* β-Ga1.75In0.25O3/β-Ga1.75Al0.25O3 heterojunction, (010) orientation, at the in-plane lattice constant of β-Ga2O3: a dielectric-dependent hybrid + SOC (remark: this method failed a lab check: barrier for holes) valence band offset of β-Ga1.75In0.25O3 with respect to β-Ga1.75Al0.25O3 -0.065 eV
* CdS/In0.25Al0.75As on InP(110): HSE06 + SOC valence band offset of CdS with respect to In0.25Al0.75As -1.222 eV, calculated E_g(CdS) 2.087 eV, calculated E_g(In0.25Al0.75As) 1.713 eV
* AlSb0.4375P0.5625/cadmium sulfide heterojunction, (110) orientation, at the in-plane lattice constant of InP: HSE06 + SOC valence band offset of AlSb0.4375P0.5625 with respect to CdS 1.474 eV, calculated E_g(AlSb0.4375P0.5625) 1.389 eV, calculated E_g(CdS) 2.087 eV
* β-Al1.25In0.5Ga0.25O3/β-Ga1.5Al0.5O3 heterojunction, (001) orientation, at the in-plane lattice constant of β-Ga2O3: a dielectric-dependent hybrid + SOC (remark: this method failed a lab check: barrier for holes) valence band offset of β-Al1.25In0.5Ga0.25O3 with respect to β-Ga1.5Al0.5O3 -0.113 eV
* potassium tantalate/LaIn0.25Al0.75O3 heterojunction, (001) orientation, at the in-plane lattice constant of SrTiO3: a dielectric-dependent hybrid + SOC valence band offset of KTaO3 with respect to LaIn0.25Al0.75O3 -0.140 eV, calculated E_g(KTaO3) 3.854 eV, calculated E_g(LaIn0.25Al0.75O3) 6.360 eV
* β-Al0.75In0.5Ga0.75O3/β-Al0.5In0.25Ga1.25O3 on β-Ga2O3(001): a dielectric-dependent hybrid + SOC (remark: this method failed a lab check: barrier for holes) valence band offset of β-Al0.75In0.5Ga0.75O3 with respect to β-Al0.5In0.25Ga1.25O3 0.052 eV
* lead hafnate/Y0.5La0.5InO3 heterojunction, (001) orientation, at the in-plane lattice constant of Y0.5La0.5InO3: a dielectric-dependent hybrid + SOC valence band offset of PbHfO3 with respect to Y0.5La0.5InO3 0.614 eV, calculated E_g(PbHfO3) 3.540 eV, calculated E_g(Y0.5La0.5InO3) 4.759 eV
* BaZr0.5Ti0.5O3/BaSn0.25Ge0.75O3 on BaHf0.5Ti0.5O3(001): a dielectric-dependent hybrid + SOC valence band offset of BaZr0.5Ti0.5O3 with respect to BaSn0.25Ge0.75O3 -0.278 eV, calculated E_g(BaZr0.5Ti0.5O3) 4.094 eV, calculated E_g(BaSn0.25Ge0.75O3) 1.781 eV
* lanthanum gallate/lanthanum aluminate heterojunction, (001) orientation, at the in-plane lattice constant of LaAlO3: a dielectric-dependent hybrid + SOC valence band offset of LaGaO3 with respect to LaAlO3 0.139 eV, calculated E_g(LaGaO3) 5.348 eV, calculated E_g(LaAlO3) 5.680 eV
* BiScO3/KTaO3 on Ba0.5Pb0.5SnO3(001): a dielectric-dependent hybrid + SOC valence band offset of BiScO3 with respect to KTaO3 0.402 eV, calculated E_g(BiScO3) 3.432 eV, calculated E_g(KTaO3) 3.540 eV
* BaTiO3/LaGaO3 on LaGaO3(001): a dielectric-dependent hybrid + SOC valence band offset of BaTiO3 with respect to LaGaO3 0.365 eV, calculated E_g(BaTiO3) 3.202 eV, calculated E_g(LaGaO3) 5.822 eV
* β-Al0.75Ga1.25O3/β-Al1.5In0.25Ga0.25O3 on β-Al1.25Ga0.75O3(001): a dielectric-dependent hybrid + SOC (remark: this method failed a lab check: barrier for holes) valence band offset of β-Al0.75Ga1.25O3 with respect to β-Al1.5In0.25Ga0.25O3 0.140 eV
* β-Al0.75In0.5Ga0.75O3/β-Ga1.75In0.25O3 heterojunction, (010) orientation, at the in-plane lattice constant of β-Al0.5Ga1.5O3: a dielectric-dependent hybrid + SOC (remark: this method failed a lab check: barrier for holes) valence band offset of β-Al0.75In0.5Ga0.75O3 with respect to β-Ga1.75In0.25O3 0.106 eV
* Zn0.875Mg0.125Se0.6875Te0.3125/AlSb0.75P0.25 heterojunction, (110) orientation, at the in-plane lattice constant of InP: HSE06 + SOC valence band offset of Zn0.875Mg0.125Se0.6875Te0.3125 with respect to AlSb0.75P0.25 -0.898 eV, calculated E_g(Zn0.875Mg0.125Se0.6875Te0.3125) 1.824 eV, calculated E_g(AlSb0.75P0.25) 1.117 eV
* BaSn0.5Zr0.5O3/Sr0.5Pb0.5Zr0.75Hf0.25O3 heterojunction, (001) orientation, at the in-plane lattice constant of Sr0.5Pb0.5Zr0.75Hf0.25O3: a dielectric-dependent hybrid + SOC valence band offset of BaSn0.5Zr0.5O3 with respect to Sr0.5Pb0.5Zr0.75Hf0.25O3 -1.266 eV, calculated E_g(BaSn0.5Zr0.5O3) 6.646 eV, calculated E_g(Sr0.5Pb0.5Zr0.75Hf0.25O3) 4.338 eV
* CdS/GaAs0.625Sb0.375 on GaAs0.625Sb0.375(110): HSE06 + SOC valence band offset of CdS with respect to GaAs0.625Sb0.375 -1.734 eV, calculated E_g(CdS) 2.104 eV, calculated E_g(GaAs0.625Sb0.375) 0.757 eV
* GaSb0.75P0.25/CdSe0.125S0.875 heterojunction, (110) orientation, at the in-plane lattice constant of ZnS0.375Te0.625: HSE06 + SOC valence band offset of GaSb0.75P0.25 with respect to CdSe0.125S0.875 1.865 eV, calculated E_g(GaSb0.75P0.25) 0.813 eV, calculated E_g(CdSe0.125S0.875) 1.960 eV
* potassium tantalate/PbSn0.25Hf0.75O3 heterojunction, (001) orientation, at the in-plane lattice constant of PbSn0.25Hf0.75O3: a dielectric-dependent hybrid + SOC valence band offset of KTaO3 with respect to PbSn0.25Hf0.75O3 -0.617 eV, calculated E_g(KTaO3) 3.541 eV, calculated E_g(PbSn0.25Hf0.75O3) 3.569 eV
* PbZr0.75Ti0.25O3/YSc0.75Lu0.25O3 on CaZr0.25Hf0.75O3(001): a dielectric-dependent hybrid + SOC valence band offset of PbZr0.75Ti0.25O3 with respect to YSc0.75Lu0.25O3 0.682 eV, calculated E_g(PbZr0.75Ti0.25O3) 2.930 eV, calculated E_g(YSc0.75Lu0.25O3) 6.456 eV
* SrTi0.25Zr0.75O3/Pb0.5Ca0.5SnO3 heterojunction, (001) orientation, at the in-plane lattice constant of SrTi0.25Zr0.75O3: a dielectric-dependent hybrid + SOC valence band offset of SrTi0.25Zr0.75O3 with respect to Pb0.5Ca0.5SnO3 -0.948 eV, calculated E_g(SrTi0.25Zr0.75O3) 4.709 eV, calculated E_g(Pb0.5Ca0.5SnO3) 3.249 eV
* lead titanate/Ba0.5Pb0.5Sn0.25Ti0.75O3 heterojunction, (001) orientation, at the in-plane lattice constant of PbTiO3: a dielectric-dependent hybrid + SOC valence band offset of PbTiO3 with respect to Ba0.5Pb0.5Sn0.25Ti0.75O3 0.377 eV, calculated E_g(PbTiO3) 2.467 eV, calculated E_g(Ba0.5Pb0.5Sn0.25Ti0.75O3) 2.797 eV
* barium titanate/lead metastannate heterojunction, (001) orientation, at the in-plane lattice constant of PbSnO3: a dielectric-dependent hybrid + SOC valence band offset of BaTiO3 with respect to PbSnO3 -0.266 eV, calculated E_g(BaTiO3) 3.064 eV, calculated E_g(PbSnO3) 3.003 eV
* lead titanate/KNb0.5Ta0.5O3 heterojunction, (001) orientation, at the in-plane lattice constant of KNb0.5Ta0.5O3: a dielectric-dependent hybrid + SOC valence band offset of PbTiO3 with respect to KNb0.5Ta0.5O3 1.127 eV, calculated E_g(PbTiO3) 2.364 eV, calculated E_g(KNb0.5Ta0.5O3) 3.288 eV
* β-Al0.75Ga1.25O3/β-Al0.5Ga1.5O3 on β-AlGaO3(001): a dielectric-dependent hybrid + SOC (remark: this method failed a lab check: barrier for holes) valence band offset of β-Al0.75Ga1.25O3 with respect to β-Al0.5Ga1.5O3 -0.093 eV
* K0.5Na0.5Ta0.25Nb0.75O3/potassium niobate heterojunction, (001) orientation, at the in-plane lattice constant of K0.5Na0.5Ta0.25Nb0.75O3: a dielectric-dependent hybrid + SOC valence band offset of K0.5Na0.5Ta0.25Nb0.75O3 with respect to KNbO3 -0.034 eV, calculated E_g(K0.5Na0.5Ta0.25Nb0.75O3) 3.202 eV, calculated E_g(KNbO3) 2.955 eV
* ZnS0.1875Se0.8125/Ge on GaAs(110): HSE06 + SOC valence band offset of ZnS0.1875Se0.8125 with respect to Ge -1.621 eV, calculated E_g(ZnS0.1875Se0.8125) 2.358 eV, calculated E_g(Ge) 0.711 eV
* Zn0.8125Mg0.1875O/Zn0.9375Mg0.0625O heterojunction, (0001) orientation, at the in-plane lattice constant of GaN: HSE06 + SOC (remark: this method failed a lab check: barrier for holes) valence band offset of Zn0.8125Mg0.1875O with respect to Zn0.9375Mg0.0625O -0.088 eV
* Mg0.375Cd0.0625Zn0.5625O/Mg0.1875Zn0.8125O on In0.3125Al0.6875N(0001): HSE06 + SOC (remark: this method failed a lab check: barrier for holes) valence band offset of Mg0.375Cd0.0625Zn0.5625O with respect to Mg0.1875Zn0.8125O -0.170 eV
* Ag0.5K0.5NbO3/KNb0.5Ta0.5O3 heterojunction, (001) orientation, at the in-plane lattice constant of Ag0.5K0.5NbO3: a dielectric-dependent hybrid + SOC valence band offset of Ag0.5K0.5NbO3 with respect to KNb0.5Ta0.5O3 0.377 eV, calculated E_g(Ag0.5K0.5NbO3) 2.731 eV, calculated E_g(KNb0.5Ta0.5O3) 3.329 eV
* Ga0.75Al0.25N/Ga0.4375Al0.5625N heterojunction, (0001) orientation, at the in-plane lattice constant of GaN: HSE06 + SOC (remark: this method failed a lab check: barrier for holes) valence band offset of Ga0.75Al0.25N with respect to Ga0.4375Al0.5625N 0.148 eV
* GaSb0.3125As0.6875/ZnTe0.5Se0.5 heterojunction, (110) orientation, at the in-plane lattice constant of ZnTe0.5Se0.5: HSE06 + SOC valence band offset of GaSb0.3125As0.6875 with respect to ZnTe0.5Se0.5 0.754 eV, calculated E_g(GaSb0.3125As0.6875) 0.603 eV, calculated E_g(ZnTe0.5Se0.5) 1.944 eV
* potassium tantalate/BiSc0.75Al0.25O3 heterojunction, (001) orientation, at the in-plane lattice constant of BiSc0.75Al0.25O3: a dielectric-dependent hybrid + SOC valence band offset of KTaO3 with respect to BiSc0.75Al0.25O3 -0.956 eV, calculated E_g(KTaO3) 3.793 eV, calculated E_g(BiSc0.75Al0.25O3) 3.303 eV